Zn diffusion along the coincidence-site-lattice interface between Cu(111) and Al-terminated α-Al₂O₃(0001), matched at 13:4 surface cells, rotated by 13.9°, Al2O3 strained by -4.2% and -4.2%
functional: RPBE
remark: the same calculation in r2SCAN missed its lab check; an idealized interface; metastable, as the host can rebuild around the defect; the cell's two interfaces act on each other across the thin layer
Em of the substitutional Zn–Cu vacancy pair along [-101]: 1.39 eV
Em of the substitutional Zn–Cu vacancy pair along [1-21]: 1.39 eV
Zn interstitial(cy) migration barrier along [-101]: 0.65 eV
Zn interstitial(cy) migration barrier along [1-21]: 0.65 eV